* RbAsH (P-1): hybrid DFT (HSE06) calculated band-gap energy 0.93 eV
* MgRh2Si (Fm-3m): N12 calculated band-gap energy 0.00 eV
* Sn3CdSSe3 (R3m): MS1 calculated band-gap energy 0.25 eV
* KRhO2 (Fd-3m): hybrid DFT (HSE06) calculated band-gap energy 3.26 eV
* TlIn3H4Se4 (P1), lattice parameters set to TlIn3H4S4 values: HISS calculated band-gap energy 2.77 eV
* CoBr3 (C2/m): rVV10 calculated band-gap energy 0.69 eV
* ordered Hg0.25Zn0.75O (P-4m2): hybrid DFT (HSE06) calculated band-gap energy 1.06 eV
* Ge9C (R3m), +1.6% strain along [0001], no Poisson relaxation: GFN1-xTB (tight binding) calculated band-gap energy 0.00 eV
* Zr2Ir (I4/mcm), shear strain of +3% between the [100] and [001] directions: hybrid DFT (HSE06) calculated band-gap energy 0.00 eV; vs experiment: unstrained Zr2Ir (I4/mcm): band gap = 0 eV (a metal, no gap)
* wulfenite (PbMoO4) (I41/a): hybrid DFT (HSE06) calculated band-gap energy 3.74 eV
* RuCd2 (P4/mmm): DFT (LDA) calculated band-gap energy 0.00 eV
* Ag2CdGeSe2S2 (P1): hybrid DFT (HSE06) calculated band-gap energy 1.54 eV